Computed values

fcc Al(100) slab with one C adsorbate atom per surface supercell (surface area per cell: 128 Å²) was studied in LAK + Boltzmann transport (remark: the same calculation in r2SCAN missed its lab check), where its drift-momentum loss fraction 1 − p on electron scattering (specular = 0) equals 0.381, its Δρ·d per surface, thick-film limit equals 4.41 μΩ cm nm, its cross section for diffuse scattering per defect equals 40.0 Å² and its Δ(ρd) at 1 defect/nm², relative to the clean surface equals 4.63 μΩ cm nm.
Pmmn Cu3Al(100) roughened by 0.5 monolayer of its own atoms on random lattice sites (mean of 2 samples, 92 Å² surface cell, with the a axis shorter than b) was studied in r2SCAN + Boltzmann transport (remark: this method missed its lab check on pure metals), where its drift-momentum loss fraction 1 − p on electron scattering (specular = 0) equals 0.694, its excess resistivity × film thickness per surface, thick-film limit, mean over current directions equals 11.61 μΩ cm nm, its resistivity size-effect coefficient per surface, Δρ × t, thick-film limit, transport along [001] equals 10.93 μΩ cm nm and its resistivity size-effect coefficient per surface, Δρ × t, thick-film limit, transport along [010] equals 12.28 μΩ cm nm.
CsCl-type RuSi(110) with one Cl adatom per surface cell (surface area per cell: 96 Å²) was studied in r2SCAN + Boltzmann transport (remark: this method missed its lab check on pure metals; a wider cell would probably scatter more), where its drift-momentum loss fraction 1 − p on electron scattering (specular = 0) equals 0.310, its excess resistivity × film thickness per surface, thick-film limit, mean over current directions equals 10.16 μΩ cm nm, its resistivity size-effect coefficient per surface, Δρ × t, thick-film limit, transport along [001] equals 5.53 μΩ cm nm, its resistivity size-effect coefficient per surface, Δρ × t, thick-film limit, transport along [1-10] equals 14.99 μΩ cm nm, its cross section for diffuse scattering per defect equals 3.4 Å² and its Δ(ρd) at 1 defect/nm², relative to the clean surface equals 1.12 μΩ cm nm.
P21/m AuAl(010) with 15.0 O atoms per nm², deposited at random and annealed (mean of 2 samples, 160 Å² surface cell, cell with β = 92°) was studied in r2SCAN + Boltzmann transport (remark: this method missed its lab check on pure metals; a wider cell would probably scatter more), where its drift-momentum loss fraction 1 − p on electron scattering (specular = 0) equals 0.679, its excess resistivity × film thickness per surface, thick-film limit, mean over current directions equals 13.90 μΩ cm nm, its resistivity size-effect coefficient per surface, Δρ × t, thick-film limit, transport along [100] equals 18.23 μΩ cm nm and its added resistivity times thickness per surface of a thick film (current perpendicular to [100]) equals 9.57 μΩ cm nm.
Si-terminated fluorite CoSi2(111) roughened by 0.25 monolayer of its own atoms on random lattice sites (average of 2 samples, as-cut top layer 0.77 Å above the next (Co) layer, surface cell area 147 Å²) was studied in PBEsol + Boltzmann transport (remark: the same calculation in r2SCAN missed its lab check on pure metals), where its drift-momentum loss fraction 1 − p on electron scattering (specular = 0) equals 0.821 and its Δρ·d per surface, thick-film limit equals 15.26 μΩ cm nm.
Within LAK + Boltzmann transport, Al-terminated θ-CuAl2(001) with 16.0 O atoms per nm², deposited at random and annealed (average of 2 samples, 144 Å² surface supercell) (remark: the same calculation in r2SCAN missed its lab check on pure metals) is found to have a drift-momentum loss fraction 1 − p on electron scattering (specular = 0) of 0.810 and a Δρ·d per surface, thick-film limit of 16.38 μΩ cm nm.
Within PBEsol + Boltzmann transport, Al-terminated D022 Al3Nb(001) with a flat, clean surface (primitive surface unit cell) (remark: the same calculation in r2SCAN missed its lab check on pure metals) is found to have a drift-momentum loss fraction 1 − p on electron scattering (specular = 0) of 0.020, a Δρ·d per surface, thick-film limit of 2.19 μΩ cm nm, a non-specularity 1 − p of electron scattering, unrelaxed geometry (0 if specular) of 0.020 and a (ρ_film − ρ_0)·t/2 for a thick film with two identical, totally diffuse surfaces of 109.24 μΩ cm nm.
fcc Ir(110) under a thin melt-quenched IrO2 layer (layer of 43 atoms per nm², mean of 2 samples, 125 Å² surface cell) was studied in PBEsol + spin-orbit coupling + Boltzmann transport (remark: the same calculation in r2SCAN missed its lab check; a learned potential made the layer), where its drift-momentum loss fraction 1 − p on electron scattering (specular = 0) equals 0.815, its excess resistivity × film thickness per surface, thick-film limit, mean over current directions equals 5.99 μΩ cm nm, its resistivity size-effect coefficient per surface, Δρ × t, thick-film limit, transport along [1-10] equals 4.97 μΩ cm nm and its resistivity size-effect coefficient per surface, Δρ × t, thick-film limit, transport along [001] equals 7.01 μΩ cm nm.